At the DFT (PBEsol) level, a (001)-cut slab of WCr (about 13 Å thick ({110} on the underlying cubic axes), with Mn for the outermost Cr) shows a mean nearest-neighbour (NN) spacing of 2.533 Å, a thickness excluding van der Waals radii of 10.55 Å and a separation between a replacement atom and the closest atom in the rest of the thin film of 2.441 Å.